Calculated properties

We ran DD-PBE0 on HSE06 geometries on a vacancy–B defect pair (Va_Ga–B_Ga) in wurtzite gallium nitride [P63mc] (charge -2, spin 1/2, about C1 symmetry, nucleus: Ga with 4 N at 1.93 to 1.99 Å, 1.99 Å from the atom with the most spin) and found that its quadrupole coupling eQVzz/h of ⁶⁹Ga is 17.3 MHz and its net spin on the atom (in its Voronoi cell) is -0.006 electrons.
When a vacant In site (Va_In) in monoclinic InGaZnO4 (IGZO) [P2/m] (Ga and Zn ordered in rows, charge -1, spin 1, on the In site with 6 O at a mean 2.19 Å, about C2h symmetry, nucleus: Ga with 5 O at 1.87 to 2.17 Å, 4.8 Å from the atom with the most spin, mean of 4 alike) is calculated with DD-PBE0 on HSE06 geometries (remark: this charge is never the stable one), the quadrupole coupling eQVzz/h of ⁶⁹Ga is 8.52 MHz and the net spin on the atom (in its Voronoi cell) is 0.000 electrons.